Task: estimate the HSE06 result for Sc2ZrO5 (space group Cmc2_1).
Answer: theoretical band gap 6.2 eV

Task: estimate the HSE06 result for FeGa35N36 (space group P3m1).
Answer: theoretical band gap 3.2 eV

Q: What does HSE06 give for Bi5Fe2O12 (space group C2/m)?
A: The theoretical band gap is 0.2 eV.

Experiment gives LaCuOTe (P4/nmm) a band gap of 2.3 eV (ZrCuSiAs type).
Task: estimate the HSEsol result for lanthanum copper oxytelluride (space group P4/nmm).
Answer: theoretical band gap 2.1 eV

Q: What does GW (G₀W₀@r2SCAN) give for perovskite bismuth indate (space group Pna2_1) (start: r²SCAN)?
A: The theoretical band gap is 4.5 eV.

Task: estimate the r2SCAN result for ScTi4N5 (space group Immm).
Answer: theoretical band gap 0.0 eV

Task: estimate the HSE06 result for AgCuHgSnSe4 (space group I-4).
Answer: theoretical band gap 0.2 eV

Task: estimate the evGW0 result for InVO4 (space group Cmcm).
Answer: theoretical band gap 5.8 eV

Task: estimate the HSE06 result for PtSi15B8P8 (space group C2).
Answer: theoretical band gap 0.0 eV

Q: What does r2SCAN give for yavapaiite-type BaHf(PO4)2?
A: The theoretical band gap is 5.6 eV.

Task: estimate the HSE06 result for KTi3NbO9 (space group Pmn2_1).
Answer: theoretical band gap 4.2 eV

Task: estimate the DD-RSH-CAM with spin-orbit coupling result for Ba6Al2O8(O2) (space group I4/m).
Answer: theoretical band gap 5.4 eV

Q: What does HSE06 give for GdI2 (space group P63/mmc)?
A: The theoretical band gap is 1.0 eV.

Q: What does HSE06 give for Bi15InNb16O64 (space group P1)?
A: The theoretical band gap is 3.8 eV.

Q: What does HSE06+D3 give for stannite-type CuZn2GaSe4?
A: The theoretical band gap is 1.9 eV.

When CdGa2S4 (I-4) is measured, the band gap is 3.44 eV (298 K, direct; nature of gap disputed, absorption).
Task: estimate the HSE06 result for defect chalcopyrite cadmium thiogallate (space group I-4).
Answer: theoretical band gap 3.3 eV

Task: estimate the HSE06 result for chalcopyrite In0.5Al0.5As.
Answer: theoretical band gap 1.6 eV

Q: What does HSE06 give for beta-calcium pentafluoroaluminate?
A: The theoretical band gap is 9.7 eV.

Q: What does r2SCAN give for beta-silver orthovanadate?
A: The theoretical band gap is 0.9 eV.

Q: What does an optimally tuned hybrid with spin-orbit coupling give for LuSnSbO6 (space group P312)?
A: The theoretical band gap is 5.6 eV.

Task: estimate the HSE06 result for Sr3Nb4O12 (space group Im-3).
Answer: theoretical band gap 0.0 eV

Task: estimate the r2SCAN result for Sr2RhCu2 (space group Immm).
Answer: theoretical band gap 0.0 eV

Task: estimate the r2SCAN+U result for Y7Cu16CoO32 (space group P1).
Answer: theoretical band gap 0.3 eV

Task: estimate the an optimally tuned hybrid with spin-orbit coupling result for CdAlSbSe (space group R3m).
Answer: theoretical band gap 1.3 eV

Q: What does HSE06 give for Ba2GeAs2 (space group P2_1/c)?
A: The theoretical band gap is 0.9 eV.

Task: estimate the r2SCAN+U result for NaMn6(P3O10)(P2O7)2 (space group P21/m).
Answer: theoretical band gap 4.0 eV

Q: What does HSE06 give for Be4Te3Se (space group P-4m2)?
A: The theoretical band gap is 2.6 eV.

Task: estimate the DD-r2SCANH with spin-orbit coupling result for HgAsO3 (space group P-31m).
Answer: theoretical band gap 3.4 eV

Q: What does HSE06 give for Ba2CdCl6 (space group P2_1/c)?
A: The theoretical band gap is 5.7 eV.

Q: What does HSE06 give for Ba4Sn11RuO16 (space group P1)?
A: The theoretical band gap is 1.7 eV.

Q: What does r2SCANh give for Bi15GaZr8O40 (space group P1)?
A: The theoretical band gap is 3.1 eV.

Q: What does HSE06 give for defect chalcopyrite mercury gallium telluride (space group I-4)?
A: The theoretical band gap is 1.5 eV.